Calculated properties

According to LDA, rs-MgO (16-f.u. supercell, 2 Mg replaced with Be) (one quasi-random cell, (111) film clamped to the lattice of TiN, space group P1, pseudocubic axes a ≤ b ≤ c) (remark: the same calculation in r2SCAN+rVV10 missed its lab check; r2SCAN+rVV10 missed a lab check of how strain shifts anatase's soft mode) has a soft phonon frequency for polarization along a of 449 1/cm, a soft-mode frequency ωs in the b direction of 449 1/cm, a frequency of the c-polarised soft phonon of 397 1/cm, a fraction of the a-axis ionic permittivity due to the soft mode of 0.13, a Δε_soft/ε_ion along b of 0.14 and a fraction of the c-axis ionic permittivity due to the soft mode of 0.26.
According to r2SCAN, Mo at the Σ7 (21-30)[0001] symmetric tilt grain boundary in hcp Ru (areal solute density 1.64 atoms/nm²) (remark: this method missed its lab check) has a min. E_seg, E(most stable segregation site) − E(most stable site in bulk Ru) of -0.41 eV.
According to PBEsol in Quantum ESPRESSO on r2SCAN+rVV10 geometries, an unsupported 6-cation-layer (101) slab cleaved from ferroelectric o-ZrO2 (Pca21) (polar c axis, bare surfaces) (remark: not checked against measurements; includes the effect of the field from its faces' net charge; it may have no barrier to the lower form; only metastable) has a slab energy in excess of the bulk crystal divided by the total area of both surfaces of 1.714 J/m².
According to binary-encounter-Bethe (BEB) theory on Hartree-Fock orbitals with an ωB97M-V threshold, gaseous Ga(C5Me5) (name: (pentamethylcyclopentadienyl)gallium) (remark: not checked against measurements) has a total electron-impact ionization cross section at 8 eV of 0.157 Å², a total electron-impact ionization cross section at 10 eV of 1.69 Å², a total electron-impact ionization cross section at 12 eV of 3.13 Å², a total electron-impact ionization cross section at 15 eV of 5.37 Å², a total electron-impact ionization cross section at 20 eV of 11.1 Å² and a total electron-impact ionization cross section at 30 eV of 19.3 Å².
According to transition-state theory on optB88-vdW//r2SCAN+rVV10 (no better than guessing on published processes), the initial uptake of (cyclopentadienyl)tris(dimethylamido)hafnium after the inhibitor pyrrole (100 Pa; a full layer wherever it stays) on bare Cu(111) versus amorphous SiO2 with 4.1 OH per nm² (precursor at 10 Pa) (remark: r2SCAN+rVV10 missed its lab check on sticking probabilities; first steps on ideal surfaces, not a film's selectivity; one patch of a glass that a learned potential made; the slab has a lower form; this approach missed its lab check on selectivity; uptake on Cu(111) is rough; uptake on SiO2 is rough) has a base-10 logarithm of the uptake rate on Cu(111) relative to SiO2 at 150 °C of -0.1, a base-10 logarithm of the uptake rate on Cu(111) relative to SiO2 at 250 °C of -0.8 and a base-10 logarithm of the uptake rate on Cu(111) relative to SiO2 at 350 °C of -1.6.
According to RPBE on r2SCAN+rVV10 geometries, a shorted metal-ferroelectric-metal structure of Pca2_1 ZrO2(001) with Re(0001) as top and bottom electrodes (thickness 8 cation layers, hcp-Re strained to the film's in-plane lattice, single domain, abrupt interfaces, cubic fluorite as the polarization reference) (remark: the same calculation in r2SCAN+rVV10 missed its lab check; the electrode is strained by up to 6.0%; includes any change in the interface's bonding) has an n-type Schottky barrier for P away from the electrode relative to P toward it of -0.55 eV.
At the r2SCAN-D4//PBE0-D3(BJ) level, the gas-phase reaction NbEtF4 → NbF4 + Et (remark: not checked against measurements) shows a BDE at 298 K of 215.0 kJ mol⁻¹.
According to rev-vdW-DF2, Pt(PF3)3(ads) → Pt(PF3)2(ads) + PF3(ads) on PtSi(011) with Si termination, axes b < a < c has a platinum-phosphorus distance in the activated complex (bond being broken) of 2.78 Å, a TS imaginary mode frequency with a frozen slab (absolute value) of 73 1/cm, a transition-state net Bader charge of the adsorbate of -0.21 e and a ZPVE correction to the forward barrier height of -0.03 eV.
According to r2SCAN with HSE06 band edges, interstitial Pd in alpha-Al2O3 (R-3c) (remark: a lower state may be missing; less sure for a partly filled d or f shell; the host's gap may be too narrow) has a transition level ε(+/0) measured from the VBM of 4.26 eV, a transition level ε(+/0) measured down from the CBM of 3.85 eV, a transition level ε(0/2-) measured from the VBM of 7.00 eV and a transition level ε(0/2-) measured down from the CBM of 1.11 eV.
According to scalar-relativistic ωB97M-V, a single gas-phase pair of neutral Ne and Sr atoms (lowest unrestricted SCF solution located) (remark: unlike r2SCAN's) has a difference between the numbers of majority- and minority-spin electrons at 0.3 Å of 2, a difference between the numbers of majority- and minority-spin electrons at 0.35 Å of 2, a difference between the numbers of majority- and minority-spin electrons at 0.4 Å of 2, a difference between the numbers of majority- and minority-spin electrons at 0.45 Å of 2, a difference between the numbers of majority- and minority-spin electrons at 0.5 Å of 2 and a difference between the numbers of majority- and minority-spin electrons at 0.6 Å of 2.
At the transition-state theory on rev-vdW-DF2//r2SCAN+rVV10 (no better than guessing on published processes) level, the initial uptake of MoO2Cl2 after the inhibitor acetylacetone (enol) (100 Pa; a layer with a one-molecule gap in each cell wherever it stays) on amorphous WO3 with 4.1 OH per nm² (a model of tungsten's native oxide) versus amorphous HfO2 with 6.7 OH per nm² (precursor at 10 Pa) (remark: this method missed its lab check on sticking probabilities; first steps on ideal surfaces, not a film's selectivity; one patch of a glass that a learned potential made; the limits are for a further step that takes 1 s or no time; this approach missed its lab check on selectivity; uptake on HfO2 is rough; uptake on oxidised W is rough) shows a lower-bound log₁₀ uptake-rate ratio, oxidised W/HfO2, at 250 °C of -3.1 and an upper limit of lg(R_W,ox/R_HfO2) at T = 250 °C of -0.8.
According to ωB97X-D3(BJ), the product complex of the gas-phase ligand exchange Rh(C2H4)2(acac) + AlH3 → RhH(C2H4)2 + AlH2(acac) (singlet; acac: acetylacetonate) has a d(Al–O) for the bond formed by the reaction of 1.85 Å and a Mayer bond order for the aluminum–oxygen bond established in the course of the reaction of 1.35.
According to LC-ωPBE-D3(BJ)/SMD//B3LYP-D4 with no outer waters, [Y(H2O)8]³⁺(aq) + C3H2O4²⁻(aq) ⇌ [Y(C3H2O4)(H2O)5]⁺(aq) + 3 H2O (ligand, in any protonation state: malonate) (remark: the same calculation in ωB97M-V/SMD missed its lab check; the method's mean absolute error on like measurements is 8.8 log units) has a binding constant expressed as log10 K at 25 °C of 15.9.
According to a collision-limit estimate on r2SCAN-D4//PBE0-D3(BJ), the gas-phase reaction SiCl2(NHMe2) → SiCl2 + HNMe2 (remark: not checked against measurements) has a log10(k∞,max/s⁻¹) at 200 °C of 5.5, a log10(k∞,max/s⁻¹) at 300 °C of 7.7 and a log10(k∞,max/s⁻¹) at 400 °C of 9.3.
At the r2SCAN-D4//ωB97X-D3(BJ) level, the gas-phase reaction Si(CH3)3(NHSi(CH3)3) + cyclo[NHSiH2NHSiH2] → Si(CH3)3(cyclo[NSiH2NHSiH2]) + Si(CH3)3(NH2) (second reactant: a molecular model of a silazane ring of two Si; surface modeled: silicon nitride) (remark: not checked against measurements; a structure keeps a stray imaginary mode) shows a heat of reaction ΔH at 298 K of -13.9 kJ mol⁻¹.
According to r2SCAN, the P21/c monoclinic phase of Hf0.5Zr0.5O2 with Sn dopants occupying 6.25% of cation sites (εxx = εyy = -2% referred to the polar phase's (001) plane, this phase's own lowest-energy orientation, one SQS realization, Hf15Zr15Sn2O64) (remark: not checked against measurements) has a short lattice constant of the pseudocubic cell of 4.946 Å, an intermediate edge length of the pseudocubic cell of 5.170 Å and a longest pseudocubic lattice constant of 5.380 Å.
According to ωB97X-D3(BJ), gaseous LaF2⁻ (singlet, anion of: lanthanum difluoride) (remark: the ion may have a lower form) has a harmonic wavenumber of normal mode 1 of 3 in order of increasing frequency of 108 1/cm, a harmonic wavenumber of normal mode 2 of 3 in order of increasing frequency of 472 1/cm and a harmonic wavenumber of normal mode 3 of 3 in order of increasing frequency of 487 1/cm.
At the HSE06 ΔSCF level, a Si atom (bonded to 3 O at 1.62 to 1.64 Å and 1 Si at 2.38 Å; 1.4 Å from the defect's centre; 3.7 Å into the amorphous SiO2 from the interface) at an O vacancy (charge 0; 5.1 Å into the amorphous SiO2 from the interface) in a stack of SiO2/Si(111) stack (remark: atoms' shifts narrowly missed their lab check; one small model of the interface; the frozen core made Si's shifts 12% too large in test molecules) shows a defect-induced shift in the Si 2p binding energy of the same atom of -0.60 eV.
At the HISS level, interstitial Ta in diamond cubic Si (Fd-3m) (net spin 1 μB at charge 0 and 0 μB at charge -1) shows a configuration-coordinate difference ΔQ between the q = 0 and q = -1 equilibrium geometries of 1.03 amu^½ Å and a largest atomic displacement between the 0 and -1 charge states of 0.07 Å.
According to rev-vdW-DF2, Ti(NH2)Cp adsorbed on N/Ti-terminated TiN(100) (remark: this method missed its lab check) has a ΔE_form (ref. Ti(s), CH4(g), NH3(g), H2(g)) of 3.18 eV.
According to r2SCAN, an O atom (bonded to 1 In, 1 Ga and 1 Zn; 3.66 Å from the defect) at an O vacancy holding one H (charge -1; as H on metal; the missing O was bonded to 2 Ga and 1 Zn; nearest metals Zn at 1.4 Å, Ga at 1.4 Å, Ga at 2.0 Å, Zn at 3.4 Å and Zn at 3.7 Å) in amorphous InGaZnO4 (cooled at 3 K/ps) (remark: not checked against measurements; a learned potential made the glass; it may ionize in a larger cell; metals trap two of the electrons, and in HSE06 such forms are almost never as stable as charge +1; without the cell's charged background, about 0.2 eV higher per unit of positive charge; with the core hole its sign may differ) has an initial-state O 1s binding energy relative to the average for oxygen in the defect-free film of -0.43 eV and an O 1s binding energy shift in the initial-state approximation, relative to the same atom without the defect of -0.15 eV.
At the r2SCAN level, Cl on As's site in zinc-blende InAs (F-43m) (charge +2) shows a Cl–In interatomic distance (4 closest In neighbours) of 2.94 Å.
According to PBEsol, wurtzite AlN co-doped with Mg (16.7% of cation sites) and Zr (16.7% of cation sites) (unstressed, one Al32Mg8Zr8N48 SQS, +P to −P along the lowest unconstrained path located, 48 f.u. switched) (remark: not checked against measurements) has an energy barrier for polarization reversal of 58.1 meV per formula unit.
According to HSE06, interstitial H near Si3N4 on polar Al0.25Ga0.75N faces (5.0 Å into the amorphous Si3N4 from interface 1, the metal face, (0001), of Al0.25Ga0.75N against Si3N4, bonded to 1 N at charge +1, bonded to 1 Si at charge -1) (remark: one site in one model; this method missed its lab check) has an isotropic hyperfine coupling constant A_iso of the 14N nucleus with the most spin density, charge state 0 of 31.5 MHz.